DFT results

orthorhombic Cd₃MnTe₄ [No. 25] | r²SCAN | r2SCAN BTE mean free path Λ50 at 50% thermal conductivity accumulation at room temperature: 204.1 nm | fractional four-phonon contribution to the inverse lifetime of heat-carrying phonons at room temperature from Boltzmann transport theory at the r2SCAN level: 28.2 %